Relaxed structures from a DFT study of Cu on Ga's site at the threading edge (a-type) dislocation in GaN (P63mc)

They can include metastable forms and reference structures, such as a clean host or a free molecule. Learned potentials proposed many of the starting structures, and made any amorphous part.

The defect in the perfect supercell (CuGa335N336, charge -2), relaxed in r2SCAN:
672
Lattice="17.5099 -19.2996 0 20.6935 19.2996 0 0 0 10.3674" pbc="T T T"
Cu 17.511 -17.46 0.046
Ga 19.102 -3.678 -0.001
Ga 22.286 -3.677 -0.001
Ga 14.325 -0.92 -0.001
Ga 17.51 -0.92 0
Ga 20.694 -0.92 0
Ga 23.879 -0.919 0
Ga 12.734 1.838 -0.001
Ga 15.918 1.838 0
Ga 19.102 1.838 0.001
Ga 22.286 1.838 0
Ga 25.47 1.838 -0.001
Ga 14.326 4.595 0
Ga 17.51 4.595 0
Ga 20.694 4.595 0
Ga 23.878 4.595 0
Ga 12.734 7.352 -0.001
Ga 15.918 7.353 0
Ga 19.102 7.353 0
Ga 22.286 7.353 -0.001
N 15.916 -14.696 1.937
N 19.106 -14.695 1.937
N 22.291 -14.701 1.942
N 11.14 -11.945 1.948
N 14.321 -11.94 1.946
N 17.511 -11.942 1.94
N 20.7 -11.94 1.946
N 23.881 -11.944 1.948
N 12.732 -9.186 1.95
N 15.918 -9.187 1.948
N 19.103 -9.187 1.948
N 6.369 -3.677 1.948
N 31.835 -3.678 1.948
N 1.598 -0.925 1.936
N 4.779 -0.92 1.94
N 7.962 -0.919 1.948
N 30.242 -0.919 1.948
N 33.425 -0.921 1.94
N 36.607 -0.925 1.937
N 3.193 1.837 1.937
N 6.376 1.84 1.946
N 31.828 1.84 1.946
N 35.012 1.837 1.937
N 7.964 4.598 1.948
N 30.241 4.597 1.948
N 33.424 4.598 1.942
N 19.102 12.862 1.948
N 22.286 12.862 1.948
N 25.47 12.862 1.95
N 17.507 15.615 1.946
N 20.694 15.618 1.942
N 23.88 15.616 1.946
N 9.55 -9.189 1.95
N 22.289 -9.186 1.95
N 25.471 -9.188 1.951
N 7.959 -6.433 1.95
N 11.142 -6.431 1.951
N 14.326 -6.431 1.951
N 17.511 -6.431 1.951
N 20.695 -6.431 1.952
N 23.879 -6.431 1.952
N 27.062 -6.432 1.952
N 30.244 -6.434 1.951
N 9.552 -3.675 1.95
N 12.735 -3.675 1.952
N 15.919 -3.675 1.953
N 19.102 -3.675 1.953
N 22.286 -3.675 1.953
N 25.469 -3.675 1.953
N 28.652 -3.676 1.951
N 11.145 -0.919 1.951
N 14.328 -0.919 1.953
N 17.511 -0.919 1.954
N 20.694 -0.919 1.954
N 23.877 -0.919 1.953
N 27.06 -0.919 1.952
N 9.556 1.839 1.95
N 12.738 1.838 1.953
N 15.92 1.838 1.954
N 19.102 1.838 1.954
N 22.285 1.838 1.954
N 25.467 1.838 1.953
N 28.648 1.839 1.95
N 11.146 4.596 1.952
N 14.328 4.595 1.953
N 17.511 4.594 1.954
N 20.693 4.594 1.954
N 23.876 4.595 1.953
N 27.058 4.595 1.951
N 9.554 7.354 1.951
N 12.736 7.352 1.953
N 15.919 7.351 1.953
N 19.102 7.35 1.953
N 22.285 7.351 1.953
N 25.468 7.351 1.952
N 28.651 7.353 1.95
N 11.144 10.11 1.952
N 14.326 10.107 1.952
N 17.51 10.107 1.952
N 20.694 10.106 1.951
N 23.877 10.107 1.951
N 27.061 10.108 1.951
N 15.917 12.862 1.95
N 17.51 -17.461 2.071
Ga 14.34 -15.631 2.568
Ga 17.51 -15.647 2.564
Ga 20.68 -15.631 2.568
Ga 12.739 -12.871 2.583
Ga 15.92 -12.877 2.574
Ga 19.1 -12.877 2.574
Ga 22.281 -12.872 2.583
Ga 11.144 -10.111 2.587
Ga 14.327 -10.114 2.586
Ga 17.51 -10.119 2.583
Ga 20.693 -10.114 2.587
Ga 23.876 -10.112 2.588
Ga 27.061 -10.11 2.59
Ga 9.55 -7.352 2.589
Ga 12.734 -7.353 2.589
Ga 15.918 -7.357 2.588
Ga 19.102 -7.357 2.588
Ga 22.286 -7.354 2.59
Ga 25.47 -7.353 2.59
Ga 28.655 -7.351 2.59
Ga 4.772 -4.592 2.586
Ga 7.955 -4.592 2.588
Ga 11.14 -4.594 2.59
Ga 14.325 -4.597 2.59
Ga 17.51 -4.598 2.591
Ga 20.694 -4.597 2.591
Ga 23.879 -4.595 2.591
Ga 27.064 -4.594 2.59
Ga 30.249 -4.592 2.588
Ga 3.175 -1.83 2.574
Ga 6.359 -1.833 2.583
Ga 9.546 -1.836 2.588
Ga 12.732 -1.838 2.591
Ga 15.917 -1.84 2.592
Ga 19.102 -1.84 2.592
Ga 22.287 -1.839 2.592
Ga 25.472 -1.837 2.591
Ga 28.658 -1.836 2.589
Ga 31.846 -1.833 2.583
Ga 35.029 -1.83 2.574
Ga 1.571 0.932 2.564
Ga 4.765 0.923 2.574
Ga 7.954 0.921 2.586
Ga 11.14 0.919 2.59
Ga 14.325 0.919 2.592
Ga 17.51 0.918 2.592
Ga 20.694 0.918 2.592
Ga 23.879 0.919 2.592
Ga 27.064 0.92 2.59
Ga 30.25 0.921 2.587
Ga 33.439 0.923 2.574
Ga 36.633 0.932 2.564
Ga 6.36 3.675 2.583
Ga 9.547 3.676 2.588
Ga 12.733 3.676 2.591
Ga 15.918 3.676 2.592
Ga 19.102 3.676 2.592
Ga 22.286 3.676 2.592
Ga 25.471 3.677 2.591
Ga 28.657 3.677 2.588
Ga 31.844 3.676 2.583
Ga 7.956 6.432 2.587
Ga 11.141 6.433 2.59
Ga 14.326 6.434 2.592
Ga 17.51 6.434 2.592
Ga 20.694 6.434 2.592
Ga 23.878 6.434 2.591
Ga 27.063 6.434 2.59
Ga 30.248 6.432 2.587
Ga 12.735 9.191 2.591
Ga 15.919 9.192 2.591
Ga 19.103 9.192 2.59
Ga 22.286 9.192 2.59
Ga 25.47 9.192 2.59
Ga 28.654 9.19 2.589
Ga 14.328 11.949 2.59
Ga 27.06 11.949 2.589
Ga 17.512 11.951 2.588
Ga 20.694 11.951 2.587
Ga 23.876 11.951 2.588
Ga 15.923 14.708 2.586
Ga 19.105 14.712 2.583
Ga 22.283 14.712 2.583
Ga 20.694 17.478 2.568
N 14.322 -15.62 4.523
N 17.51 -15.602 4.539
N 20.699 -15.62 4.523
N 12.732 -12.864 4.536
N 15.916 -12.857 4.529
N 19.105 -12.857 4.529
N 22.289 -12.863 4.537
N 11.141 -10.107 4.541
N 14.324 -10.104 4.54
N 17.511 -10.106 4.538
N 20.697 -10.104 4.54
N 23.88 -10.107 4.542
N 27.063 -10.108 4.543
N 9.551 -7.351 4.542
N 25.47 -7.351 4.544
N 28.653 -7.352 4.544
N 12.734 -7.349 4.542
N 15.918 -7.35 4.542
N 19.103 -7.35 4.542
N 22.287 -7.349 4.543
N 4.778 -4.599 4.539
N 7.96 -4.595 4.541
N 11.143 -4.594 4.543
N 14.327 -4.594 4.544
N 17.511 -4.594 4.544
N 20.694 -4.594 4.545
N 23.878 -4.593 4.545
N 27.061 -4.595 4.544
N 30.244 -4.596 4.542
N 3.19 -1.845 4.529
N 6.37 -1.839 4.537
N 9.553 -1.838 4.542
N 12.736 -1.837 4.544
N 15.919 -1.838 4.545
N 19.102 -1.838 4.545
N 22.285 -1.837 4.545
N 25.469 -1.837 4.545
N 28.651 -1.838 4.542
N 31.834 -1.839 4.538
N 35.014 -1.845 4.529
N 1.61 0.909 4.538
N 4.785 0.918 4.529
N 7.965 0.919 4.54
N 11.146 0.919 4.543
N 14.328 0.919 4.545
N 17.511 0.919 4.546
N 20.693 0.919 4.546
N 23.876 0.919 4.545
N 27.058 0.919 4.543
N 30.24 0.919 4.54
N 33.419 0.917 4.529
N 36.594 0.909 4.538
N 6.372 3.678 4.537
N 9.554 3.677 4.542
N 12.737 3.676 4.544
N 15.919 3.676 4.546
N 19.102 3.675 4.546
N 22.285 3.676 4.545
N 25.468 3.676 4.544
N 28.65 3.677 4.542
N 31.833 3.677 4.537
N 7.962 6.435 4.541
N 11.145 6.433 4.544
N 14.327 6.433 4.545
N 17.51 6.432 4.545
N 20.694 6.432 4.545
N 23.877 6.432 4.545
N 27.059 6.433 4.543
N 30.242 6.434 4.541
N 12.735 9.189 4.544
N 15.918 9.189 4.544
N 19.102 9.188 4.544
N 22.285 9.188 4.543
N 25.469 9.189 4.543
N 28.652 9.19 4.543
N 14.326 11.945 4.543
N 17.51 11.944 4.542
N 20.694 11.944 4.541
N 23.878 11.945 4.541
N 27.062 11.946 4.542
N 15.916 14.7 4.54
N 19.101 14.701 4.537
N 22.286 14.701 4.536
N 20.694 17.457 4.523
Ga 17.51 -17.461 5.144
Ga 15.922 -14.708 5.17
Ga 19.098 -14.708 5.17
Ga 22.276 -14.71 5.173
Ga 11.148 -11.95 5.178
Ga 14.331 -11.952 5.176
Ga 17.51 -11.957 5.174
Ga 20.689 -11.952 5.176
Ga 23.873 -11.951 5.179
Ga 9.553 -9.191 5.181
Ga 12.736 -9.192 5.18
Ga 15.919 -9.196 5.178
Ga 19.1 -9.196 5.179
Ga 22.284 -9.193 5.18
Ga 25.468 -9.191 5.181
Ga 7.958 -6.431 5.181
Ga 11.142 -6.433 5.181
Ga 14.327 -6.436 5.181
Ga 17.51 -6.437 5.181
Ga 20.693 -6.436 5.182
Ga 23.878 -6.434 5.182
Ga 27.062 -6.433 5.182
Ga 30.247 -6.431 5.181
Ga 6.363 -3.672 5.178
Ga 9.548 -3.675 5.181
Ga 12.733 -3.677 5.182
Ga 15.918 -3.678 5.183
Ga 19.102 -3.678 5.183
Ga 22.286 -3.677 5.183
Ga 25.471 -3.676 5.183
Ga 28.656 -3.674 5.181
Ga 31.841 -3.671 5.179
Ga 1.591 -0.913 5.169
Ga 4.767 -0.914 5.174
Ga 7.953 -0.917 5.178
Ga 11.14 -0.919 5.181
Ga 14.325 -0.92 5.183
Ga 17.51 -0.92 5.184
Ga 20.694 -0.92 5.184
Ga 23.879 -0.919 5.184
Ga 27.065 -0.918 5.182
Ga 30.251 -0.917 5.179
Ga 33.437 -0.914 5.174
Ga 36.614 -0.913 5.17
Ga 3.179 1.837 5.169
Ga 6.36 1.837 5.176
Ga 9.547 1.838 5.18
Ga 12.733 1.838 5.183
Ga 15.918 1.838 5.184
Ga 19.102 1.838 5.184
Ga 22.286 1.838 5.184
Ga 25.471 1.838 5.183
Ga 28.657 1.838 5.181
Ga 31.844 1.837 5.176
Ga 35.026 1.837 5.17
Ga 7.954 4.593 5.179
Ga 11.14 4.595 5.182
Ga 14.325 4.595 5.184
Ga 17.51 4.595 5.184
Ga 20.694 4.596 5.184
Ga 23.879 4.596 5.183
Ga 27.064 4.595 5.182
Ga 30.251 4.594 5.179
Ga 33.438 4.59 5.173
Ga 9.548 7.351 5.181
Ga 12.733 7.352 5.183
Ga 15.918 7.353 5.183
Ga 19.102 7.354 5.183
Ga 22.286 7.354 5.183
Ga 25.471 7.353 5.182
Ga 28.656 7.352 5.181
Ga 11.143 10.11 5.182
Ga 14.327 10.111 5.182
Ga 17.511 10.112 5.182
Ga 20.694 10.113 5.181
Ga 23.878 10.112 5.181
Ga 27.062 10.11 5.181
Ga 15.92 12.87 5.18
Ga 19.103 12.873 5.179
Ga 22.285 12.873 5.179
Ga 25.468 12.87 5.18
Ga 17.513 15.631 5.176
Ga 20.694 15.635 5.173
Ga 23.875 15.631 5.176
N 17.51 -17.461 7.094
N 15.906 -14.698 7.11
N 19.115 -14.698 7.11
N 22.294 -14.699 7.125
N 11.14 -11.944 7.131
N 14.324 -11.943 7.127
N 17.51 -11.947 7.127
N 20.697 -11.943 7.128
N 23.881 -11.944 7.132
N 9.55 -9.188 7.134
N 12.733 -9.187 7.133
N 15.918 -9.188 7.132
N 19.103 -9.188 7.132
N 22.288 -9.187 7.133
N 25.471 -9.188 7.135
N 7.959 -6.433 7.134
N 11.142 -6.431 7.134
N 14.327 -6.432 7.135
N 17.511 -6.432 7.135
N 20.694 -6.432 7.135
N 23.879 -6.431 7.136
N 27.062 -6.432 7.136
N 30.245 -6.433 7.135
N 6.368 -3.676 7.131
N 9.552 -3.675 7.134
N 12.735 -3.675 7.136
N 15.919 -3.675 7.136
N 19.102 -3.675 7.137
N 22.286 -3.675 7.137
N 25.469 -3.675 7.136
N 28.653 -3.676 7.135
N 31.836 -3.677 7.132
N 1.59 -0.932 7.11
N 4.775 -0.918 7.127
N 7.96 -0.919 7.132
N 11.144 -0.919 7.135
N 14.328 -0.919 7.137
N 17.511 -0.919 7.137
N 20.694 -0.919 7.138
N 23.877 -0.919 7.137
N 27.06 -0.919 7.135
N 30.244 -0.919 7.132
N 33.429 -0.918 7.127
N 36.614 -0.932 7.11
N 3.195 1.847 7.11
N 6.373 1.839 7.128
N 9.555 1.839 7.133
N 12.737 1.838 7.136
N 15.92 1.838 7.137
N 19.102 1.838 7.138
N 22.285 1.838 7.137
N 25.467 1.838 7.136
N 28.649 1.839 7.133
N 31.832 1.839 7.128
N 35.009 1.847 7.111
N 7.964 4.597 7.132
N 11.146 4.596 7.135
N 14.328 4.595 7.137
N 17.511 4.594 7.138
N 20.693 4.594 7.137
N 23.876 4.595 7.137
N 27.058 4.595 7.135
N 30.24 4.597 7.132
N 33.421 4.6 7.125
N 9.554 7.354 7.135
N 12.736 7.352 7.136
N 15.919 7.351 7.137
N 19.102 7.35 7.137
N 22.285 7.351 7.136
N 25.468 7.351 7.136
N 28.651 7.353 7.134
N 11.144 10.11 7.136
N 14.327 10.108 7.136
N 17.51 10.107 7.135
N 20.694 10.106 7.135
N 23.877 10.107 7.135
N 27.06 10.108 7.134
N 15.917 12.863 7.133
N 19.101 12.862 7.132
N 22.286 12.862 7.132
N 25.47 12.864 7.133
N 17.508 15.619 7.128
N 20.694 15.615 7.125
N 23.879 15.62 7.127
Ga 14.335 -15.628 7.764
Ga 17.51 -15.636 7.781
Ga 20.686 -15.627 7.764
Ga 12.739 -12.87 7.768
Ga 15.92 -12.883 7.775
Ga 19.1 -12.883 7.775
Ga 22.281 -12.87 7.768
Ga 11.144 -10.111 7.771
Ga 14.327 -10.115 7.771
Ga 17.51 -10.121 7.77
Ga 20.693 -10.116 7.771
Ga 23.876 -10.111 7.772
Ga 27.061 -10.109 7.774
Ga 9.55 -7.351 7.773
Ga 12.734 -7.354 7.773
Ga 15.918 -7.358 7.773
Ga 19.101 -7.358 7.773
Ga 22.286 -7.354 7.774
Ga 25.47 -7.352 7.774
Ga 28.655 -7.351 7.774
Ga 4.771 -4.59 7.77
Ga 7.954 -4.592 7.772
Ga 11.14 -4.594 7.773
Ga 14.325 -4.597 7.774
Ga 17.51 -4.598 7.775
Ga 20.694 -4.598 7.775
Ga 23.879 -4.595 7.775
Ga 27.064 -4.594 7.774
Ga 30.25 -4.591 7.773
Ga 3.17 -1.828 7.774
Ga 6.357 -1.832 7.77
Ga 9.545 -1.836 7.772
Ga 12.732 -1.838 7.774
Ga 15.917 -1.84 7.775
Ga 19.102 -1.84 7.776
Ga 22.287 -1.839 7.776
Ga 25.472 -1.837 7.775
Ga 28.659 -1.836 7.773
Ga 31.848 -1.831 7.77
Ga 35.034 -1.828 7.775
Ga 1.581 0.926 7.781
Ga 4.76 0.926 7.775
Ga 7.952 0.921 7.771
Ga 11.14 0.919 7.774
Ga 14.325 0.918 7.775
Ga 17.51 0.918 7.776
Ga 20.694 0.918 7.776
Ga 23.879 0.919 7.775
Ga 27.064 0.92 7.774
Ga 30.252 0.922 7.771
Ga 33.444 0.927 7.775
Ga 36.623 0.926 7.782
Ga 6.361 3.675 7.768
Ga 9.548 3.676 7.772
Ga 12.733 3.676 7.775
Ga 15.918 3.676 7.776
Ga 19.102 3.676 7.776
Ga 22.286 3.676 7.776
Ga 25.471 3.677 7.775
Ga 28.657 3.676 7.772
Ga 31.843 3.675 7.768
Ga 7.956 6.432 7.771
Ga 11.141 6.433 7.774
Ga 14.326 6.434 7.775
Ga 17.51 6.434 7.775
Ga 20.694 6.434 7.775
Ga 23.878 6.434 7.775
Ga 27.063 6.433 7.773
Ga 30.248 6.432 7.771
Ga 12.735 9.191 7.774
Ga 15.919 9.192 7.774
Ga 19.103 9.192 7.774
Ga 22.286 9.192 7.774
Ga 25.47 9.192 7.773
Ga 28.654 9.19 7.773
Ga 14.329 11.95 7.773
Ga 27.06 11.949 7.772
Ga 17.512 11.951 7.772
Ga 20.694 11.952 7.771
Ga 23.877 11.951 7.772
Ga 15.924 14.71 7.771
Ga 19.104 14.711 7.768
Ga 22.284 14.711 7.768
Ga 20.694 17.471 7.764
N 14.317 -15.618 9.713
N 20.704 -15.617 9.713
N 17.511 -15.512 9.664
N 12.727 -12.861 9.721
N 22.294 -12.86 9.721
N 15.901 -12.843 9.721
N 19.12 -12.843 9.721
N 11.14 -10.106 9.725
N 14.32 -10.097 9.723
N 17.511 -10.103 9.722
N 20.701 -10.097 9.723
N 23.882 -10.105 9.726
N 27.063 -10.108 9.727
N 9.55 -7.351 9.726
N 28.653 -7.352 9.727
N 12.732 -7.347 9.726
N 15.918 -7.349 9.726
N 19.103 -7.349 9.726
N 22.289 -7.346 9.727
N 25.471 -7.35 9.727
N 4.781 -4.606 9.723
N 7.961 -4.596 9.725
N 11.143 -4.593 9.727
N 14.327 -4.593 9.727
N 17.511 -4.594 9.728
N 20.694 -4.593 9.728
N 23.878 -4.593 9.728
N 27.061 -4.594 9.728
N 30.243 -4.597 9.726
N 3.195 -1.864 9.72
N 35.009 -1.864 9.721
N 6.372 -1.84 9.722
N 9.554 -1.837 9.726
N 12.736 -1.837 9.728
N 15.919 -1.837 9.729
N 19.102 -1.837 9.729
N 22.285 -1.837 9.729
N 25.468 -1.837 9.728
N 28.65 -1.838 9.726
N 31.832 -1.84 9.722
N 1.688 0.865 9.663
N 4.804 0.924 9.721
N 7.973 0.92 9.723
N 11.149 0.919 9.727
N 14.329 0.919 9.729
N 17.511 0.919 9.729
N 20.693 0.919 9.729
N 23.875 0.919 9.729
N 27.055 0.919 9.727
N 30.232 0.92 9.723
N 33.401 0.923 9.721
N 36.517 0.864 9.664
N 6.376 3.681 9.721
N 9.556 3.678 9.726
N 12.738 3.676 9.728
N 15.92 3.676 9.729
N 19.102 3.675 9.73
N 22.285 3.675 9.729
N 25.467 3.676 9.728
N 28.648 3.677 9.726
N 31.828 3.68 9.721
N 7.965 6.436 9.725
N 11.146 6.434 9.727
N 14.328 6.432 9.729
N 17.511 6.431 9.729
N 20.693 6.431 9.729
N 23.876 6.432 9.728
N 27.058 6.433 9.727
N 30.24 6.436 9.724
N 12.735 9.189 9.728
N 15.918 9.188 9.728
N 19.102 9.187 9.727
N 22.285 9.187 9.727
N 25.469 9.188 9.727
N 28.652 9.19 9.726
N 14.324 11.943 9.726
N 17.509 11.942 9.726
N 20.694 11.941 9.725
N 23.878 11.943 9.725
N 27.063 11.943 9.726
N 15.913 14.693 9.723
N 19.102 14.695 9.721
N 22.286 14.695 9.721
N 20.694 17.451 9.713
Ga 15.947 -14.732 10.343
Ga 19.074 -14.732 10.343
Ga 17.51 -11.964 10.35
Ga 1.582 -0.88 10.342
Ga 4.761 -0.91 10.35
Ga 33.444 -0.91 10.35
Ga 36.623 -0.88 10.343
Ga 3.145 1.829 10.343
Ga 35.059 1.829 10.343
Ga 22.275 -14.71 10.355
Ga 11.146 -11.95 10.362
Ga 14.327 -11.947 10.359
Ga 20.694 -11.948 10.359
Ga 23.875 -11.95 10.362
Ga 9.551 -9.19 10.364
Ga 12.734 -9.189 10.363
Ga 15.919 -9.197 10.361
Ga 19.101 -9.197 10.361
Ga 22.286 -9.19 10.364
Ga 25.469 -9.191 10.365
Ga 7.958 -6.431 10.364
Ga 11.141 -6.432 10.365
Ga 14.326 -6.435 10.364
Ga 17.51 -6.437 10.365
Ga 20.693 -6.436 10.365
Ga 23.879 -6.433 10.366
Ga 27.062 -6.432 10.366
Ga 30.247 -6.431 10.365
Ga 6.362 -3.672 10.36
Ga 9.548 -3.674 10.364
Ga 12.733 -3.677 10.365
Ga 15.918 -3.678 10.366
Ga 25.471 -3.675 10.366
Ga 28.657 -3.674 10.365
Ga 31.842 -3.672 10.361
Ga 7.953 -0.916 10.361
Ga 11.14 -0.919 10.365
Ga 27.064 -0.918 10.365
Ga 30.252 -0.916 10.361
Ga 6.367 1.839 10.359
Ga 9.551 1.838 10.364
Ga 28.653 1.839 10.364
Ga 31.838 1.839 10.359
Ga 7.955 4.595 10.362
Ga 11.141 4.595 10.366
Ga 27.063 4.595 10.365
Ga 30.249 4.595 10.362
Ga 33.44 4.59 10.355
Ga 9.55 7.352 10.365
Ga 25.47 7.353 10.366
Ga 28.655 7.352 10.364
Ga 11.143 10.11 10.366
Ga 14.326 10.109 10.366
Ga 17.511 10.111 10.366
Ga 20.694 10.111 10.365
Ga 23.878 10.111 10.365
Ga 27.062 10.109 10.365
Ga 15.919 12.866 10.364
Ga 19.104 12.87 10.362
Ga 22.285 12.87 10.362
Ga 25.47 12.866 10.363
Ga 17.511 15.625 10.359
Ga 20.694 15.637 10.355
Ga 23.877 15.625 10.358
